1. weissbergite (TlSbS2) (P-1, No. 2), (100) surface plane, d_slab = 8.6 Å: v2-sregTM electron affinity χ 3.69 eV